[Boltzmann equation in r2SCAN] TiGeO4 (P-421m), temperature: 300: average κL at 300 K (BTE, r2SCAN) = 8.39 W m-1 K-1, smallest principal value of the lattice thermal conductivity tensor at 300 K calculated with the r²SCAN functional = 7.84 W m-1 K-1, κL anisotropy (max/min) at 300 K from the r²SCAN phonon BTE = 1.11, mean fractional phonon linewidth at T = 300 K from r²SCAN Boltzmann transport calculations = 3.50 %, relative coherence contribution to the lattice thermal conductivity at 300 K (BTE, r2SCAN) = 9.63 %